First-principles data

r2SCAN+rVV10//rev-vdW-DF2 predicts that the surface reaction SiCl₂F₂* → SiClF₂* + Cl* on the Si-terminated MnP-type RhSi(011) surface (axes b < a < c) (remark: not checked against measurements) has a ΔEr (each adsorbed species calculated separately) of -1.40 eV.
optB88-vdW//rev-vdW-DF2 predicts that the N-transfer step from adsorbed CH₃CN to the Ir(111) surface, CH₃CN* → CH₃C* + N* (remark: not checked against measurements) has a ΔEr (each adsorbed species calculated separately) of -0.85 eV.
optB88-vdW//rev-vdW-DF2 gives the reaction CH3OH* → CH2OH* + H* on Mo(110) precovered with 6.2 Br per nm² (1.12 nm² cell) (remark: not checked against measurements) a ΔEr (each adsorbed species calculated separately) of 0.11 eV.
RPBE//r2SCAN+rVV10 predicts that the reaction O-H* + CoCp2 → O-Co(C5H5)* + CpH (first ligand exchange) on hydroxylated α-Al2O3(0001), with 15.3 bridging OH per nm² (1.37 nm² cell) (remark: not checked against measurements; its electronic state is in doubt) has a ΔE_rxn from the separated reactants to the separated products of 1.34 eV and an overall reaction energy at the best site found, separated reactants to separated products of 1.18 eV.
RPBE//rev-vdW-DF2 gives the reaction cyclo[C(CHCH2)CHCHCHCH]* + O* → cyclo[C(CHCH)CHCHCHCH]* + OH* on Rh(111) (remark: not checked against measurements) a ΔEr (each adsorbed species calculated separately) of 0.42 eV.
ωB97M-V//r2SCAN+rVV10 predicts that the etch step (*Si)SiBr3 → *SiBr + SiBr2(g) (SiBr2 leaving) on Si(111) capped by a monolayer of H, one on each topmost Si (1.15 nm² cell) (remark: r2SCAN+rVV10 missed its lab check on desorption) has a reaction energy to the separated products of 1.65 eV and an E_des of the gaseous product of 0.35 eV.
r2SCAN+rVV10 gives the reaction O-H* + HfCl4 → O-HfCl3* + HCl at a full inhibitor layer of ethanol (bound by EtOH + OH* → C2H5O* + H2O; 4.5 per nm²), less one molecule per cell, on hydroxylated monoclinic ZrO2(-111), with 4.5 bridging OH per nm² (1.33 nm² cell) (remark: not checked against measurements) a ΔE_rxn (separated reactants → separated products) of -1.76 eV.
RPBE//rev-vdW-DF2 gives the reaction Ru(EtCp)(dmpd)* → Ru(cyclo[C(CH2CH3)CCHCHCH])(dmpd)* + H* on Ru(10-15) (dmpd: 2,4-dimethylpentadienyl) (remark: this method puts whole depositions too far uphill) a ΔEr (each adsorbed species calculated separately) of -0.80 eV.
RPBE//r2SCAN+rVV10 gives the etch step (*N)2SiF2 + H2O(g) → (*N)SiF2(OH) + *NH (H2O breaking the Si-N back bond; once the site has reacted with 1 HF) on a-Si₃N₄ with 4.3 NH₂/nm² and 4.3 NH/nm² (at the Si that starts bonded to F at 1.59, F at 1.60, N at 1.72 and N at 1.73 Å, whose 1.72 Å bond breaks, 1.16 nm² cell) (remark: not checked against measurements; its edge-sharing tetrahedra may be unusually reactive; one patch of a glass that a learned potential made; one site of one small amorphous model; the surface is metastable, as it has a lower form) an energy of reaction (infinitely separated reactants to product) of 0.06 eV.
optB88-vdW//rev-vdW-DF2 gives the surface reaction cyclo[CH(SiI₃)CHCHCHCH]* → (C5H5)* + SiI₃* over the Co/Si-terminated (100) plane of CoSi (remark: not checked against measurements) a ΔEr (each adsorbed species calculated separately) of -1.34 eV.
rev-vdW-DF2//r2SCAN+rVV10 gives the etch step *Ni + *F → NiF(g) (the Ni is an adatom, and takes F from the terrace) on (110) surface of NiAl with 1.1 terrace F per nm² (0.92 nm² cell) (remark: not checked against measurements; another form of the site takes a further ligand with no barrier; the open-shell product is less sure) a reaction energy to the separated products of 4.02 eV.
ωB97M-V//r2SCAN+rVV10 predicts that the reaction O-Hf(NEtMe)3* + NH3 → O-Hf(NH2)(NEtMe)2* + HNEtMe (co-reactant's ligand exchange; following O-H* + Hf(NEtMe)4 → O-Hf(NEtMe)3* + HNEtMe; the grafted Hf is bonded to one O and one OH of the surface) on hydroxylated (101) surface of α-cristobalite SiO₂, 4.9 OH nm⁻², all single silanols (1.63 nm² cell) (remark: not checked against measurements; other bonds change too) has a ΔE_rxn from the separated reactants to the separated products of -1.85 eV and a reaction energy ΔE, separated reactants → adsorbed products (before desorption) of -0.73 eV.
rev-vdW-DF2 gives the reaction TiCpCl* → TiCl* + (Cp)* on Si-terminated C54-TiSi2(111) (remark: this method puts whole depositions too far uphill; the surface itself rearranges) a ΔEr (each adsorbed species calculated separately) of 0.70 eV.
r2SCAN+rVV10//rev-vdW-DF2 gives the reaction CHCHCCHO* + O* → CHCHCCO* + OH* on Cu(111) (remark: not checked against measurements) a ΔEr (each adsorbed species calculated separately) of -0.14 eV.
RPBE//rev-vdW-DF2 predicts that the formation of Ir(CH₃CH(CH₂)CH₃)(CO)₃* and Al(CH₃CH(CH₂)CH₃)2Cl* from Ir(CO)₃* and Al(CH₃CH(CH₂)CH₃)3Cl* on the Al/Ir-terminated IrAl(110) slab (remark: this method puts whole depositions too far uphill; a bond is so stretched that an adsorbate may be little more than its pieces; an adsorbate has partly split) has a ΔEr (each adsorbed species calculated separately) of -0.70 eV.
rev-vdW-DF2 predicts that Ti(N(CH₃)₂)(NH)(ad) + H(ad) → Ti(NH)(ad) + HN(CH₃)₂(ad) (TiN(100) slab, N/Ti termination) (remark: this method puts whole depositions too far uphill) has a ΔEr (each adsorbed species calculated separately) of 0.91 eV.